Calculated properties

Task: estimate the DFT-LDA result for NiAs-type titanium monoantimonide [P6$_3$/mmc] (+3% uniaxial strain along [0001]).
Answer: near-Fermi-level density of states (DOS, window half-width ≈ 0.2 eV) 0.980 states/eV per atom, mean Fermi velocity ⟨v$_F$⟩ 2.480 10⁵ m/s, elastic strain energy 4.542 meV/atom and uniaxial stress σ (positive in tension) 1.904 GPa

In experiments on ZnO (zincite, P63mc), the formation enthalpy is -348 kJ/mol (298 K).
Task: estimate the DFT (PBEsol) result for ZnO (zinc(II) oxide) [F$\bar{4}$3m].
Answer: formation enthalpy -1.48 eV/atom